Simulation summary

Within r2SCAN-D4/SMD//B3LYP-D4, the Zn-O bond-breaking reaction between H$_{2}$SO$_{4}$ and Zn(OH)(H$_{2}$O)$_{2}$-OZn(OH)(H$_{2}$O)$_{2}$ in water (model cluster for oxides of In, Ga, Zn or Sn, including IGZO and ITO) (3 further explicit waters, etchant at 1 mol/L, its parts already together, a path on which the metal first binds the new group) (remark: this method missed its lab check; the metal has fewer neighbors than in many solids, so may react far more easily than its film; the metal may hold too few waters; ωB97M-V's barriers on metals are below measured ones; forms with a further bridge, which can be much lower, were left out) is found to have a Gibbs energy of activation at 25 °C taken as the largest increase from the reactants or any preceding minimum of 33.9 kJ/mol and a log10(k$_{Eyring}$/s⁻¹) per bond at 25 °C with 1 mol/L pre-associated etchant of 6.9.

the aqueous etch step in which HF breaks the Si-N bond of Si(OH)$_{2}$-NH in silicon nitride modeled as the ring cluster Si(OH)$_{2}$NH(SiH$_{2}$NH) (3 further explicit waters, etchant at 1 mol/L, an alternative to the lowest path found, associative path) was studied in ωB97M-V/C-PCM//B3LYP-D4 (remark: this method missed its lab check; ωB97M-V's Si-N barriers are far below those from measured etch rates), where its Gibbs energy of activation at 25 °C taken as the largest increase from the reactants or any preceding minimum equals 28.9 kJ/mol.

the aqueous cleavage of the Si-N bond of Si(NH2)3-NHSiH3 (a cluster model of silicon nitride) by H2F3⁻ (3 further explicit waters, etchant at 1 mol/L, an alternative to the lowest path found, associative path) was studied in ωB97M-V/C-PCM//B3LYP-D4 (remark: this method missed its lab check; ωB97M-V's Si-N barriers are far below those from measured etch rates), where its Gibbs energy of activation at 25 °C taken as the largest increase from the reactants or any preceding minimum equals 49.5 kJ/mol.

the aqueous cleavage of the Si-Ge bond of Si(OSiH3)3-GeH3 (a cluster model of SiGe under its native oxide) by water (3 further explicit waters, in pure water, an alternative to the lowest path found, direct path with no adduct) was studied in r2SCAN-D4/SMD//B3LYP-D4 (remark: this method missed its lab check; ωB97M-V's barriers for Ge and SiGe are far above those from measured etch rates), where its Gibbs energy of activation at 25 °C taken as the largest increase from the reactants or any preceding minimum equals 91.6 kJ/mol.

the aqueous cleavage of the Si-H bond of SiH-H on an edge of a ten-atom cage cut from silicon and capped with H, as on a (100) face (a cluster model of silicon) by water (3 further explicit waters, in pure water, direct path with no adduct) was studied in ωB97M-V/C-PCM//B3LYP-D4 (remark: this method missed its lab check), where its Gibbs energy of activation at 25 °C taken as the largest increase from the reactants or any preceding minimum equals 144.4 kJ/mol and its per-bond log10 TST rate (rate in s⁻¹) in water alone at T = 25 °C equals -12.5.

the aqueous cleavage of the Ge-O bond of GeH(GeH3)2-OH (a cluster model of germanium) by F⁻ (3 further explicit waters, etchant at 1 mol/L, associative path) was studied in ωB97M-V/SMD//B3LYP-D4 (remark: this method missed its lab check; rough, as its top isn't a saddle), where its Gibbs energy of activation at 25 °C taken as the largest increase from the reactants or any preceding minimum equals 86.2 kJ/mol, its per-bond log10 TST rate (rate in s⁻¹) for 1 M etchant at T = 25 °C equals -2.3 and its Eyring log(k$_{2}$/M⁻¹ s⁻¹) per bond at 25 °C and infinite dilution equals -2.3.

the aqueous cleavage of the Si-N bond of Si(CH2SiH3)(OH)2-NHSiH3 (a cluster model of SiCN) by acid hydrolysis with H3O⁺ (3 further explicit waters, etchant at 1 mol/L, an alternative to the lowest path found, associative path) was studied in LC-ωPBE-D3(BJ)/SMD//B3LYP-D4 (remark: this method missed its lab check; ωB97M-V's Si-N barriers are far below those from measured etch rates), where its Gibbs energy of activation at 25 °C taken as the largest increase from the reactants or any preceding minimum equals 49.4 kJ/mol.

the aqueous cleavage of the Si-Si bond of SiH(GeH3)2-SiH3 (a cluster model of SiGe) by OH⁻ (3 further explicit waters, etchant at 1 mol/L, associative path) was studied in PBE0-D3(BJ)/SMD//B3LYP-D4 (remark: this method missed its lab check), where its Gibbs energy of activation at 25 °C taken as the largest increase from the reactants or any preceding minimum equals 68.6 kJ/mol and its per-bond log10 TST rate (rate in s⁻¹) for 1 M etchant at T = 25 °C equals 0.8.

the cleavage of the Si–N bond of the silicon nitride cluster model Si(NHSiH$_{3}$)(OH)$_{2}$-NHSiH$_{3}$ by H$_{3}$PO$_{4}$ in aqueous solution (3 further explicit waters, etchant at 1 mol/L, associative path) was studied in r2SCAN-D4/SMD//B3LYP-D4 (remark: this method missed its lab check; ωB97M-V's Si-N barriers are far below those from measured etch rates), where its Gibbs energy of activation at 25 °C taken as the largest increase from the reactants or any preceding minimum equals 36.3 kJ/mol and its per-bond log10 TST rate (rate in s⁻¹) for 1 M etchant at T = 25 °C equals 6.4.

HF attack on a GeF$_{3}$-OGe(OH)$_{3}$ cluster representing GeO$_{2}$ with Ge–O bond rupture in aqueous medium (3 further explicit waters, etchant at 1 mol/L, an alternative to the lowest path found, associative path) was studied in PBE0-D3(BJ)/SMD//B3LYP-D4 (remark: this method missed its lab check; rough, as a constrained structure stands in for a saddle), where its Gibbs energy of activation at 25 °C taken as the largest increase from the reactants or any preceding minimum equals 35.8 kJ/mol.

H$_{3}$PO$_{4}$ attack on a Si(OSiH$_{3}$)$_{3}$-OSiH$_{3}$ cluster representing SiO$_{2}$ with Si–O bond rupture in aqueous medium (3 further explicit waters, etchant at 1 mol/L, associative path) was studied in LC-ωPBE-D3(BJ)/SMD//B3LYP-D4 (remark: this method missed its lab check), where its Gibbs energy of activation at 25 °C taken as the largest increase from the reactants or any preceding minimum equals 75.1 kJ/mol and its per-bond log10 TST rate (rate in s⁻¹) for 1 M etchant at T = 25 °C equals -0.4.

the aqueous etch step in which HF breaks the Si-N bond of Si(NH$_{2}$)$_{2}$-NH in silicon nitride modeled as the ring cluster Si(NH$_{2}$)$_{2}$NH(SiH$_{2}$NH)$_{2}$ (3 further explicit waters, etchant at 1 mol/L, associative path) was studied in ωB97M-V/SMD//B3LYP-D4 (remark: this method missed its lab check; probably overstates the barrier, as another protonated group would leave first; ωB97M-V's Si-N barriers are far below those from measured etch rates), where its Gibbs energy of activation at 25 °C taken as the largest increase from the reactants or any preceding minimum equals 45.9 kJ/mol and its per-bond log10 TST rate (rate in s⁻¹) for 1 M etchant at T = 25 °C equals 4.7.

HF attack on a Ga(OH)$_{2}$(H$_{2}$O)-SbH$_{2}$ cluster representing GaSb with Ga–Sb bond rupture in aqueous medium (3 further explicit waters, etchant at 1 mol/L, a path on which the metal first binds the new group) was studied in r2SCAN-D4/SMD//B3LYP-D4 (remark: this method missed its lab check; the metal has fewer neighbors than in many solids, so may react far more easily than its film; the metal may hold too few waters; ωB97M-V's barriers on metals are below measured ones), where its Gibbs energy of activation at 25 °C taken as the largest increase from the reactants or any preceding minimum equals 104.3 kJ/mol and its per-bond log10 TST rate (rate in s⁻¹) for 1 M etchant at T = 25 °C equals -5.5.

Within ωB97M-V/C-PCM//B3LYP-D4, the Ge–H bond-breaking reaction between the HF$_{2}$⁻ anion and the Ge model cluster GeH(GeH$_{3}$)$_{2}$-H with water as solvent (6 further explicit waters, etchant at 1 mol/L, direct path with no adduct) (remark: this method missed its lab check; ωB97M-V's barriers for Ge and SiGe are far above those from measured etch rates) is found to have a Gibbs energy of activation at 25 °C taken as the largest increase from the reactants or any preceding minimum of 143.6 kJ/mol and a per-bond log10 TST rate (rate in s⁻¹) for 1 M etchant at T = 25 °C of -12.4.

Within PBE0-D3(BJ)/SMD//B3LYP-D4, Si(OSiH$_{3}$)$_{2}$Cl–OSiH$_{3}$ + H2O (aqueous Si–O cleavage assisted by H$_{3}$PO$_{4}$, SiO$_{2}$ cluster model) (3 further explicit waters, etchant at 1 mol/L, an alternative to the lowest path found, associative path) (remark: this method missed its lab check; a structure keeps a stray imaginary mode) is found to have a Gibbs energy of activation at 25 °C taken as the largest increase from the reactants or any preceding minimum of 78.6 kJ/mol.

Within ωB97M-V/SMD//B3LYP-D4, the Si–N scission of a water-solvated silicon nitride cluster (Si(NH$_{2}$)$_{2}$(OH)-NH$_{2}$) by HF in combination with the H$_{3}$O⁺ cation (3 further explicit waters, etchant at 1 mol/L, its parts already together, an alternative to the lowest path found, associative path) (remark: this method missed its lab check; ωB97M-V's Si-N barriers are far below those from measured etch rates) is found to have a Gibbs energy of activation at 25 °C taken as the largest increase from the reactants or any preceding minimum of 58.3 kJ/mol.

the neutral hydrolysis of the Si-O bond in the silicon oxynitride cluster model Si(NH$_{2}$)$_{2}$(OH)-OSiH$_{3}$ in water (3 further explicit waters, in pure water, associative path) was studied in ωB97M-V/C-PCM//B3LYP-D4 (remark: this method missed its lab check; probably overstates the barrier, as another protonated group would leave first), where its effective activation Gibbs energy at 25 °C (maximum rise above the lowest preceding minimum, reactants and off-path minima included) equals 71.6 kJ/mol and its per-bond log10 TST rate (rate in s⁻¹) in water alone at T = 25 °C equals 0.3.

the GeH(GeH$_{3}$)(SiH$_{3}$)-GeH$_{3}$/HF$_{2}$⁻ etch reaction (SiGe cluster model, Ge-Ge bond breaking, aqueous) (3 further explicit waters, etchant at 1 mol/L, direct path with no adduct) was studied in PBE0-D3(BJ)/SMD//B3LYP-D4 (remark: this method missed its lab check; ωB97M-V's barriers for Ge and SiGe are far above those from measured etch rates), where its Gibbs energy of activation at 25 °C taken as the largest increase from the reactants or any preceding minimum equals 162.1 kJ/mol and its per-bond log10 TST rate (rate in s⁻¹) for 1 M etchant at T = 25 °C equals -15.6.

Within LC-ωPBE-D3(BJ)/SMD//B3LYP-D4, the aqueous Si-Si bond oxidation reaction SiH$_{2}$(SiH$_{3}$)-SiH$_{3}$ + H$_{2}$O$_{2}$ (cluster model of silicon) (3 further explicit waters, etchant at 1 mol/L, a second alternative to the lowest path found, one-step oxidation) (remark: this method missed its lab check) is found to have a Gibbs energy of activation at 25 °C taken as the largest increase from the reactants or any preceding minimum of 162.3 kJ/mol.

the cleavage of the Si–N bond of the silicon nitride cluster model Si(NH$_{2}$)$_{3}$-N(SiH$_{3}$)$_{2}$ by NH$_{3}$ in aqueous solution (3 further explicit waters, etchant at 1 mol/L, associative path) was studied in ωB97M-V/SMD//B3LYP-D4 (remark: this method missed its lab check; ωB97M-V's Si-N barriers are far below those from measured etch rates), where its Gibbs energy of activation at 25 °C taken as the largest increase from the reactants or any preceding minimum equals 117.5 kJ/mol, its per-bond log10 TST rate (rate in s⁻¹) for 1 M etchant at T = 25 °C equals -7.8 and its Eyring log(k$_{2}$/M⁻¹ s⁻¹) per bond at 25 °C and infinite dilution equals -7.8.

the aqueous oxidation of the Si-Si bond of Si(OH)-Si under the dimer of a nine-atom cage cut from Si(100) and capped with H (a cluster model of silicon) by HO2⁻ (3 further explicit waters, etchant at 1 mol/L, multistep oxidation) was studied in PBE0-D3(BJ)/SMD//B3LYP-D4 (remark: this method missed its lab check), where its Gibbs energy of activation at 25 °C taken as the largest increase from the reactants or any preceding minimum equals 39.0 kJ/mol and its per-bond log10 TST rate (rate in s⁻¹) for 1 M etchant at T = 25 °C equals 6.0.

Within PBE0-D3(BJ)/SMD//B3LYP-D4, the aqueous cleavage of the Sn-O bond of Sn(OH)3-OGa(OH)2(H2O) (a cluster model of an oxide of In, Ga, Zn or Sn, such as IGZO or ITO) by OH⁻ (3 further explicit waters, etchant at 1 mol/L, hydrolysis) (remark: this method missed its lab check; the metal has fewer neighbors than in many solids, so may react far more easily than its film; the metal may hold too few waters; ωB97M-V's barriers on metals are below measured ones; forms with a further bridge, which can be much lower, were left out) is found to have a Gibbs energy of activation at 25 °C taken as the largest increase from the reactants or any preceding minimum of 42.5 kJ/mol and a per-bond log10 TST rate (rate in s⁻¹) for 1 M etchant at T = 25 °C of 5.3.

Within r2SCAN-D4/SMD//B3LYP-D4, F⁻-mediated splitting of Ge(SiH$_{3}$)(OH)$_{2}$-SiH$_{3}$ (SiGe model cluster) at its Ge–Si bond under aqueous conditions (2 further explicit waters, etchant at 1 mol/L, an alternative to the lowest path found, direct path with no adduct) (remark: this method missed its lab check; rough, as a constrained structure stands in for a saddle; ωB97M-V's barriers for Ge and SiGe are far above those from measured etch rates) is found to have a Gibbs energy of activation at 25 °C taken as the largest increase from the reactants or any preceding minimum of 103.7 kJ/mol.

the reaction in which the F⁻ anion, accompanied by the NH$_{4}$⁺ cation, splits the Si–C bond of SiF$_{3}$–CH$_{3}$ (a cluster model of a low-dielectric-constant organosilicate) in water (3 further explicit waters, etchant at 1 mol/L, its parts already together, an alternative to the lowest path found, associative path) was studied in ωB97M-V/SMD//B3LYP-D4 (remark: this method missed its lab check), where its Gibbs energy of activation at 25 °C taken as the largest increase from the reactants or any preceding minimum equals 131.6 kJ/mol.

Within PBE0-D3(BJ)/SMD//B3LYP-D4, NH$_{3}$ attack on cluster-modeled low-k organosilicate (Si(CH$_{3}$)(OH)$_{2}$-OSiH$_{3}$) in water with Si-O bond rupture (3 further explicit waters, etchant at 1 mol/L, associative path) (remark: this method missed its lab check) is found to have a Gibbs energy of activation at 25 °C taken as the largest increase from the reactants or any preceding minimum of 106.2 kJ/mol and a per-bond log10 TST rate (rate in s⁻¹) for 1 M etchant at T = 25 °C of -5.8.

Within r2SCAN-D4/SMD//B3LYP-D4, HF attack on a SiH$_{3}$-GeH$_{3}$ cluster representing SiGe with Si–Ge bond rupture in aqueous medium (3 further explicit waters, etchant at 1 mol/L, associative path) (remark: this method missed its lab check; ωB97M-V's barriers for Ge and SiGe are far above those from measured etch rates) is found to have a Gibbs energy of activation at 25 °C taken as the largest increase from the reactants or any preceding minimum of 82.4 kJ/mol and a per-bond log10 TST rate (rate in s⁻¹) for 1 M etchant at T = 25 °C of -1.6.

hydrolytic Si–N scission by the acid H$_{3}$O⁺(aq) in a Si(OH)$_{3}$-NH$_{2}$ cluster representing silicon nitride (1 further explicit water, etchant at 1 mol/L, associative path) was studied in ωB97M-V/C-PCM//B3LYP-D4 (remark: this method missed its lab check; with so few waters the separated reactants lie too high, so the etchant seems too reactive; ωB97M-V's Si-N barriers are far below those from measured etch rates), where its Gibbs energy of activation at 25 °C taken as the largest increase from the reactants or any preceding minimum equals 44.7 kJ/mol and its per-bond log10 TST rate (rate in s⁻¹) for 1 M etchant at T = 25 °C equals 5.0.

Within ωB97M-V/C-PCM//B3LYP-D4, the aqueous cleavage of the Si-Si bond of SiH3-SiH3 (a cluster model of silicon) by water (helped by ethylenediamine) (3 further explicit waters, etchant at 1 mol/L, associative path) (remark: this method missed its lab check) is found to have a Gibbs energy of activation at 25 °C taken as the largest increase from the reactants or any preceding minimum of 73.7 kJ/mol and a per-bond log10 TST rate (rate in s⁻¹) for 1 M etchant at T = 25 °C of -0.1.

Within DLPNO-CCSD(T)/CBS//B3LYP-D4 plus ωB97M-V/SMD solvation, hydrolysis of the Si–O bond in the SiO$_{2}$ cluster model SiF$_{3}$-OSiH$_{3}$ by H2O in aqueous solution (3 further explicit waters, in pure water, associative path) (remark: this method missed its lab check) is found to have a Gibbs energy of activation at 25 °C taken as the largest increase from the reactants or any preceding minimum of 35.7 kJ/mol and a per-bond log10 TST rate (rate in s⁻¹) in water alone at T = 25 °C of 6.5.

Within LC-ωPBE-D3(BJ)/SMD//B3LYP-D4, the GeH(SiH$_{3}$)$_{2}$-GeH$_{3}$/OH⁻ etch reaction (SiGe cluster model, Ge-Ge bond breaking, aqueous) (3 further explicit waters, etchant at 1 mol/L, direct path with no adduct) (remark: this method missed its lab check; ωB97M-V's barriers for Ge and SiGe are far above those from measured etch rates) is found to have a Gibbs energy of activation at 25 °C taken as the largest increase from the reactants or any preceding minimum of 127.3 kJ/mol and a per-bond log10 TST rate (rate in s⁻¹) for 1 M etchant at T = 25 °C of -9.5.

Within LC-ωPBE-D3(BJ)/SMD//B3LYP-D4, the aqueous cleavage of the Al-N bond of [Al(OH)3-NH2]⁻ (a cluster model of AlN in an alkali) by HF2⁻ (3 further explicit waters, etchant at 1 mol/L, a path on which the metal first binds the new group) (remark: this method missed its lab check; continuum solvation is poor at so high a charge; the metal has fewer neighbors than in many solids, so may react far more easily than its film; the metal may hold too few waters; ωB97M-V's barriers on metals are below measured ones) is found to have a Gibbs energy of activation at 25 °C taken as the largest increase from the reactants or any preceding minimum of 15.3 kJ/mol and a per-bond log10 TST rate (rate in s⁻¹) for 1 M etchant at T = 25 °C of 10.1.

the aqueous cleavage of the Ga-O bond of Ga(OH)2(H2O)-OGa(OH)2(H2O) (a cluster model of Ga2O3) by H2O2 (keeping its O-O bond) (3 further explicit waters, etchant at 1 mol/L, a path on which the metal first binds the new group) was studied in LC-ωPBE-D3(BJ)/SMD//B3LYP-D4 (remark: this method missed its lab check; the metal has fewer neighbors than in many solids, so may react far more easily than its film; the metal may hold too few waters; ωB97M-V's barriers on metals are below measured ones; forms with a further bridge, which can be much lower, were left out), where its Gibbs energy of activation at 25 °C taken as the largest increase from the reactants or any preceding minimum equals 40.6 kJ/mol and its per-bond log10 TST rate (rate in s⁻¹) for 1 M etchant at T = 25 °C equals 5.7.